Calculated properties

At the binary-encounter-Bethe (BEB) theory on G0W0 levels//ωB97X-D3(BJ) level, gaseous HfOF (name: fluorooxohafnium) (remark: not checked against measurements) shows an ionization rate constant K_iz for Maxwellian electrons at T_e = 2 eV of 4.3e-16 m³/s, an ionization rate constant K_iz for Maxwellian electrons at T_e = 3 eV of 2.6e-15 m³/s, an ionization rate constant K_iz for Maxwellian electrons at T_e = 5 eV of 1.3e-14 m³/s and an ionization rate constant K_iz for Maxwellian electrons at T_e = 10 eV of 5.9e-14 m³/s.

At the HISS level, the vacancy–Mn complex (V_N–Mn_Ga) in wurtzite GaN (total spin moment of 5 μB in the 0 charge state and 4 μB in the -1 charge state) (remark: such barriers missed their lab check, and real ones can be far lower) shows a classical barrier to electron trapping by the defect in charge state 0, from configuration-coordinate curves of 0.04 eV and a nonradiative electron capture barrier in the Marcus approximation, charge state 0 before capture of 0.04 eV.

According to PBEsol ΔSCF on r2SCAN+rVV10 geometries, an N atom (bonded to 2 C and Si, and to Mo of the surface) of intact adsorbed SiH3(NMe2) on bare Mo(110) (coverage 0.89 per nm²) (remark: its lab check passed, but had no case like this; at best metastable, as a reacted form is lower) has a N 1s core-level binding energy (CLBE, Fermi-level reference, aligned to one measured peak) of 399.00 eV.

At the r2SCAN+rVV10 level, the band of the Si-O stretch of OH bonded to Si (one mode per cell) at the reacting site after the step O-HfCl3* + H2S → O-HfCl2(SH)* + HCl (earlier: HfCl4 binds at O-H and loses Cl as HCl) on α-cristobalite SiO2(101) with 4.9 single silanols per nm² (1.6 nm² cell) (remark: such values missed their lab check in r2SCAN+rVV10; the product may have lower forms) shows a harmonic vibrational wavenumber ν̃ of 950 cm-1 and a ν̃_harm with H replaced by ²H of 956 cm-1.

According to DD-RSH-CAM, an Au interstitial defect (Au_i) in GaInO4Zn (No. 160) (remark: a further charge may be stable; a lower state may be missing; this method missed its lab check) has a lowest charge state that is stable of 0.00 e.

According to PBEsol ΔSCF on r2SCAN geometries, the Cu–Lu complex (Cu_i–Lu_Hf) in m-HfO2 (charge +2, atom: Lu with 7 O at 2.14 to 2.31 Å, part of the defect) (remark: such values missed their lab check, which had only other elements) has a Lu 4d core-level binding energy shift relative to substitutional Lu on the Hf site in charge state -1 of 0.79 eV.

According to HSE06 on r2SCAN geometries, an O atom (bonded to 3 In and 1 Zn; 2.87 Å from the defect) at an O vacancy (charge +2; the missing O was bonded to 2 In, 1 Ga and 1 Zn; nearest metals Zn at 2.3 Å, In at 2.5 Å, In at 2.7 Å, Ga at 2.9 Å and In at 3.1 Å) in amorphous InGaZnO_x (In/Ga/Zn molar ratio 3/1/1) (remark: such values missed their lab check; a learned potential made the glass) has a C_Q(¹⁷O) of 1.62 MHz.

At the LAK on r2SCAN geometries level, an O atom (bonded to 4 Zn; 2.57 Å from the defect) at an O vacancy holding one H (charge -1; as H on metal; the missing O was bonded to 2 In and 2 Zn; nearest metals Zn at 2.0 Å, In at 2.0 Å, Zn at 2.2 Å, In at 2.4 Å and Zn at 3.1 Å) in amorphous InGaZnO_x (In/Ga/Zn molar ratio 5/1/6) (remark: such values missed their lab check; a learned potential made the glass; it may ionize in a larger cell; metals trap two of the electrons, and in HSE06 such forms are almost never as stable as charge +1) shows a C_Q(¹⁷O) of -2.14 MHz.